First-principles data

Task: estimate the r2SCAN result for intermetallic BaPt4Sn4 (P42/n, #86).
Answer: ωp 3.19 eV, vF,rms 5.43 ×10⁵ m/s, product of electrical resistivity ρ and carrier mean free path λ 27.5 ×10⁻¹⁶ Ω m², lowest Drude plasma frequency 2.67 eV, highest plasma frequency ωp in any direction 4.04 eV and ρ × λ (best axis) 18.7 ×10⁻¹⁶ Ω m²

Q: What does r2SCAN give for intermetallic Pd3Cu3Al2 (Pmmm, #47)?
A: The ωp is 5.27 eV, the vF,rms is 7.31 ×10⁵ m/s, the product of electrical resistivity ρ and carrier mean free path λ is 14.0 ×10⁻¹⁶ Ω m², the lowest Drude plasma frequency is 4.28 eV, the highest plasma frequency ωp in any direction is 5.96 eV and the ρ × λ (best axis) is 11.4 ×10⁻¹⁶ Ω m².